Task: estimate the DFT-r2SCAN result for Ti2GaAl3 intermetallic in R-3m (remark: without LO-TO splitting).
Answer: ω_max(Γ) 546 cm⁻¹

Task: estimate the r²SCAN+D4 result for lanthanum arsenate in I4_1/amd (remark: doubtful: it includes the strain energy of another functional's geometry).
Answer: formation enthalpy -2.6 eV/atom
As measured, LaAsO4 (P21/c) has a formation enthalpy of -1556.9 kJ/mol, or -2.6894 eV/atom (298 K).

Task: estimate the r²SCAN+SOC result for YZrCu2Sn2 intermetallic in P-6m2.
Answer: formation enthalpy -0.5 eV/atom

Task: estimate the DFT-HSE06 result for Hf3TiO8 in C2/m (-2.4% biaxial strain in the (001) plane, other dimensions held).
Answer: calculated Eg (direct) 4.467 eV

Task: estimate the DFT-r2SCAN result for La2Cu3Ge in Pmm2.
Answer: V/N 22 A^3/atom

Q: What does DFT-HSE06 give for Nb2Pt in I4/mcm?
A: The density of states within about 0.2 eV of the Fermi energy is 0.643 states/eV per atom, the Hill shear modulus is 105.0 GPa, the VRH-averaged elastic modulus E is 273.9 GPa, the C11 is 366.5 GPa, the C12 is 187.9 GPa and the C13 is 130.9 GPa.

Task: estimate the HSE06+D3(BJ) result for BiInSb2Te6 in Cm.
Answer: calculated VBM–CBM gap 0.6 eV

Task: estimate the DFT-r2SCAN result for Al3AsInP3 in Amm2 (under 2 GPa).
Answer: longest As–X distance (X = first-shell neighbor) 2.535 Å and change in cell volume -2.324 %

Q: What does DFT-HSE06 give for TaRu3Ga2 intermetallic in P4/mmm?
A: The lowest optical phonon frequency at Γ (imaginary shown as negative) is 85.19 cm⁻¹.

Task: estimate the DFT-r2SCAN result for Be2Zn3Se5 in R3m.
Answer: lowest optical phonon frequency at Γ (imaginary shown as negative) 43.00 cm⁻¹, mean electronic dielectric constant ε∞ 6.002, directionally averaged long-wavelength refractive index 2.450 and extraordinary minus ordinary refractive index 0.029

Q: What does MS-PBEl give for Al3AsSb2 in P3m1 (under 2 GPa)?
A: The V/N is 27 A^3/atom.

Q: What does DFT-HSE06 give for Ag3PtCu2Al2 intermetallic in Fmmm?
A: The calculated VBM–CBM gap is 0.0 eV.